{"compound": "V4InC2As", "space_group": "P-6m2", "system": "(11-20)-oriented surface, d_slab = 7.6 Å", "method": "r2SCAN+SOC", "remark": "doubtful: it includes the strain energy of another functional's geometry", "surface energy [J/m2]": 2.3}
{"compound": "MgAgAs-type LuPtSb", "system": "(110)-oriented surface, d_slab = 13.7 Å", "method": "r²SCAN", "remark": "doubtful: it includes the strain energy of another functional's geometry", "surface energy [J/m2]": 1.3}